{"compound": "Ba2AuTe2F2", "space_group": "P-4m2, no. 115", "system": "neutral V_Ba, 28-atom host supercell", "method": "r2SCAN+SOC", "density of states within about 0.4 eV of the Fermi energy [states/eV per atom]": 0.462}
{"compound": "MnV2S6", "space_group": "C2/m, no. 12", "system": "2D sheet, 1 ML", "method": "HSE06+D3(BJ)", "remark": "doubtful: this k-mesh is coarse for a metal", "work function [eV]": 5.83}
{"compound": "P2S3 (diphosphorus trisulfide)", "space_group": "Pmn21, no. 31", "system": "2D sheet, 1 ML", "method": "OFR2", "E_vac − E_CBM [eV]": 3.39}
{"compound": "AsNbO4", "space_group": "P-1, no. 2", "system": "Sn_As, 1 out of 6", "method": "DFT (LDA)", "calculated widest gap in the density of states around E_F [eV]": 1.428, "calculated gap between the highest occupied and lowest unoccupied levels [eV]": 0.042}
{"compound": "Mg2PdZn5", "space_group": "I4/mmm, no. 139", "system": "Mn_Mg, 1 out of 8", "method": "MACE-MPA-0 (machine-learned potential)", "substitution energy [eV]": 0.32}
{"compound": "Zr3GaSe", "space_group": "Cmcm, no. 63", "method": "DFT (r2SCAN)", "bulk elastic modulus [GPa]": 114}
{"compound": "Ru9Ir5", "space_group": "P3m1, no. 156", "system": "Co_Ru (site 4 of 9), with 11.1% cobalt", "method": "hybrid DFT (HSE06)", "remark": "doubtful", "total spin moment m_s of the cell [μB]": 2.963}
{"compound": "Ba2Pb2TaNb3O12", "space_group": "I4mm, no. 107", "method": "DFT-PBEsol", "formation energy [eV/atom]": -2.57}
{"compound": "In2TiF6", "space_group": "C2/m, no. 12", "system": "O_F (site 1 of 2), 1 out of 18", "method": "SevenNet-0 (machine-learned potential)", "substitution energy [eV]": 0.56}
{"compound": "MnFe2Co3", "space_group": "Cmmm, no. 65", "system": "(010) surface plane, film thickness 8.0 Å", "method": "DFT-PBEsol", "calculated band gap [eV]": 0.00}
{"compound": "FeCoNi3", "space_group": "R3m, no. 160", "method": "DFT (r2SCAN)", "remark": "without LO-TO splitting", "highest phonon wavenumber at q = 0 (without LO–TO splitting) [cm^-1]": 295}
{"compound": "TaNiB", "space_group": "Cmcm, no. 63", "system": "(001) surface plane, film thickness 7.6 Å", "method": "SG4", "remark": "doubtful", "density of states within about 0.2 eV of the Fermi energy [states/eV per atom]": 0.638}
{"compound": "HfSiO4", "space_group": "I41/amd", "system": "Ir substituting for Si, 1 in 8", "method": "hybrid DFT (HSE06)", "length of lattice vector a [Å]": 6.599, "lattice constant c [Å]": 6.065, "mean dopant–neighbour distance over the 4 closest atoms [Å]": 1.858, "ΔV/V (per-atom volumes) [%]": 2.021}
{"compound": "Mg3IrZn8", "space_group": "P3m1, no. 156", "method": "optPBE-vdW", "density of states within about 0.4 eV of the Fermi energy [states/eV per atom]": 0.270}
{"compound": "Ti2InS", "space_group": "R-3m, no. 166", "method": "DFT (r2SCAN)", "formation energy [eV/atom]": -0.88}
{"compound": "NbCu2", "space_group": "P6/mmm, no. 191", "system": "Hf_Nb, 1 out of 12", "method": "DFT-PBEsol", "remark": "doubtful", "density of states within about 0.4 eV of the Fermi energy [states/eV per atom]": 0.304}